## Al6Re (Cmcm), interstitial N next to a vacancy of Al, vacancy on the 8f Al site, in another hole beside the vacant site
RPBE results
remark: not checked against measurements
formation energy relative to that of another arrangement of the same pair: -0.35 eV
formation energy above that of the most favorable N site, at the Al-rich extreme where the formation energy of a native defect falls to zero: 1.35 eV
formation energy above that of the most favorable N site, at the Re-rich extreme where the formation energy of a native defect falls to zero: 0.77 eV
E<sub>f</sub> − E<sub>f</sub>,min for N sites at mid-range chemical potentials: 0.98 eV